DFT results

According to SevenNet-l3i5 (machine-learned potential), N on the O site (site 8 of 8) in HfNbTi2O8 (Pmm2) (sublattice concentration 1/16) has a substitution energy E_sub of 3.0 eV. According to PBEsol, Co5PtNi2 (Cm) has a formation energy from the elements of 0.0 eV/atom.